Computed values

Al3Sc (Pm-3m), Ni migration by the vacancy mechanism, on Al's site, paired with a vacancy of Al
functional: r2SCAN
net Bader charge of the Ni atom in the transition state: -1.31 e
local magnetic moment on Ni in the transition state: 0.0 μB
V_rel (saddle point): -2.9 Å3
shortest Ni-Al interatomic distance at the saddle point: 2.61 Å
shortest Ni-Sc interatomic distance at the saddle point: 2.84 Å